Simulation summary

At the DFT (PBEsol) level, A-type O3Y2 (+4.5% shear strain between [11-20] and [0001]) shows a nearest-neighbor distance averaged over all atoms of 2.243 Å, a shortest O nearest-neighbour distance of 2.184 Å and a largest O–ligand distance in the first coordination shell of 2.615 Å.

At the DFT (PBEsol) level, a freestanding sheet of Nb3S5Se shows a nearest-neighbor distance averaged over all atoms of 2.466 Å, a thickness between the outermost atoms of 3.288 Å, a unit-cell edge length a of 3.319 Å, a length of lattice vector b of 17.26 Å and a mean distance d_avg of the 6 nearest atoms from the Nb site of 2.481 Å.

At the rev-vdW-DF2 level, Ga2Pb2Te5 (P-3m1, no. 164) (-3% biaxial strain in the (11-20) plane, other dimensions held) shows a nearest-neighbor distance averaged over all atoms of 2.930 Å, a shortest Te nearest-neighbour distance of 2.794 Å and a largest Te–ligand distance in the first coordination shell of 3.167 Å.

At the DFT (PBEsol) level, NaH2As3O9 (P-1) (+1% biaxial strain in the (001) plane, other dimensions held) shows a nearest-neighbor distance averaged over all atoms of 1.569 Å, a shortest O nearest-neighbour distance of 1.008 Å and a largest O–ligand distance in the first coordination shell of 1.868 Å.

According to PBE+D3(BJ), Se4VW (P-6m2, no. 187) (on the lattice of TaWSe4) has a nearest-neighbor distance averaged over all atoms of 2.526 Å and a mean distance d_avg of the 6 nearest atoms from the V site of 2.500 Å.

According to DFT (PBE), GaInO4Zn (R3m, no. 160) (+2.4% biaxial strain in the (0001) plane, other dimensions held) has a nearest-neighbor distance averaged over all atoms of 2.041 Å, a shortest In nearest-neighbour distance of 2.253 Å and a largest In–ligand distance in the first coordination shell of 2.259 Å.

At the DFT (PBEsol) level, Au3Ag3Ga2 (P-6m2) (on the lattice of Au3Ag3Sn2) shows a nearest-neighbor distance averaged over all atoms of 2.935 Å and a mean distance d_avg of the 12 nearest atoms from the Ga site of 2.959 Å.

At the DFT (PBEsol) level, Hf2N3O4Sc3 (Immm, no. 71) (on the lattice of Sc3Ti2N3O4) shows a nearest-neighbor distance averaged over all atoms of 1.956 Å and a mean distance d_avg of the 6 nearest atoms from the Hf site of 1.983 Å.

According to DFT (PBEsol), AgCu3In2 (Amm2) (+2.4% biaxial strain in the (001) plane, other dimensions held) has a nearest-neighbor distance averaged over all atoms of 2.690 Å, a shortest Ag nearest-neighbour distance of 2.656 Å and a largest Ag–ligand distance in the first coordination shell of 3.326 Å.

At the DFT (PBE) level, InSb (Pmmn, no. 59) (-3% uniaxial strain along [010], other dimensions held) shows a nearest-neighbor distance averaged over all atoms of 2.981 Å, a shortest Sb nearest-neighbour distance of 2.981 Å and a largest Sb–ligand distance in the first coordination shell of 3.294 Å.

At the PBE+D3(BJ) level, I2SSb2Se (Pmn21, no. 31) (+1.8% shear strain between [100] and [001]) shows a nearest-neighbor distance averaged over all atoms of 2.761 Å, a shortest I nearest-neighbour distance of 3.118 Å and a largest I–ligand distance in the first coordination shell of 3.159 Å.

According to DFT-LDA, AgLiS (Cmcm, no. 63) (+2% biaxial strain in the (010) plane, other dimensions held) has a nearest-neighbor distance averaged over all atoms of 2.374 Å, a shortest Li nearest-neighbour distance of 2.421 Å and a largest Li–ligand distance in the first coordination shell of 2.428 Å.

At the DFT (PBEsol) level, Al5B2P7 (Imm2, no. 44) (+3% biaxial strain in the (001) plane, other dimensions held) shows a nearest-neighbor distance averaged over all atoms of 2.217 Å, a shortest B nearest-neighbour distance of 2.026 Å and a largest B–ligand distance in the first coordination shell of 2.172 Å.

At the DFT (PBEsol) level, Ga5In2P2Sb5 (Cm, no. 8) (on the lattice of In2Ga5As2Sb5) shows a nearest-neighbor distance averaged over all atoms of 2.563 Å and a mean distance d_avg of the 4 nearest atoms from the P site of 2.488 Å.

At the DFT (PBEsol) level, HfZr2TiO8 (I-4) (+3% uniaxial strain along [001], other dimensions held) shows a nearest-neighbor distance averaged over all atoms of 1.971 Å, a shortest Hf nearest-neighbour distance of 2.029 Å and a largest Hf–ligand distance in the first coordination shell of 2.029 Å.

According to DFT (PBEsol), Cu3INSn2 (R3m, no. 160) (on the lattice of Ni3ISn2N) has a nearest-neighbor distance averaged over all atoms of 2.137 Å and a mean distance between the Cu site and its first-shell neighbors of 1.911 Å.

At the DFT-LDA level, C2GeTi (P63mc, no. 186) (on the lattice of TiSiC2) shows a nearest-neighbor distance averaged over all atoms of 1.937 Å and a mean distance d_avg of the 4 nearest atoms from the Ge site of 1.927 Å.

At the r2SCAN meta-GGA level, C5Hf2Ta3 (C2/m, no. 12) (on the lattice of Ti2Ta3C5) shows a nearest-neighbor distance averaged over all atoms of 2.195 Å and a mean distance d_avg of the 6 nearest atoms from the Hf site of 2.219 Å.

At the DFT (PBE) level, AuAgIn6 (R-3m) (on the lattice of AuAgTl6) shows a nearest-neighbor distance averaged over all atoms of 3.056 Å and a mean distance between the In site and its first-shell neighbors of 3.528 Å.

At the DFT (PBEsol) level, F5OPb2 (C2/m, no. 12) (on the lattice of Sn2OF5) shows a nearest-neighbor distance averaged over all atoms of 2.077 Å and a mean distance between the Pb site and its first-shell neighbors of 2.192 Å.

According to r2SCAN meta-GGA, In3AlP4 (Cm) (on the lattice of Ga3AlP4) has a nearest-neighbor distance averaged over all atoms of 2.318 Å and a mean distance d_avg of the 4 nearest atoms from the In site of 2.403 Å.

According to DFT (PBEsol), C2N2Se2Sr (C2/c, no. 15) (-3.6% uniaxial strain along [001], other dimensions held) has a nearest-neighbor distance averaged over all atoms of 1.558 Å, a shortest C nearest-neighbour distance of 1.187 Å and a largest C–ligand distance in the first coordination shell of 1.187 Å.

At the DFT (PBE) level, BiO3Sc (R3m, no. 160) (on the lattice of BiRuO3) shows a nearest-neighbor distance averaged over all atoms of 2.028 Å and a mean distance d_avg of the 6 nearest atoms from the Sc site of 2.062 Å.

According to DFT (PBE), a freestanding sheet of MoNbS4 has a nearest-neighbor distance averaged over all atoms of 2.438 Å, a thickness between the outermost atoms of 3.155 Å, a unit-cell edge length a of 3.264 Å, a length of lattice vector b of 11.33 Å and a mean distance d_avg of the 6 nearest atoms from the Nb site of 2.469 Å.